DFT results

compound; space group; theory; valence-band spin splitting Δ_v [meV]; VB spin-splitting coefficient α [eV Å]; CB spin splitting [meV]; spin-splitting coefficient α for conduction electrons [eV Å]
monoclinic Pb2P2S6; P21/c, monoclinic; r2SCAN + SOC; 0.00; 0.00; 0.00; 0.00